First-principles data

Q: What does PBEsol give for Ca2SnSe3 (space group P-3m1, #164)?
A: The formation energy is -1.5 eV per atom.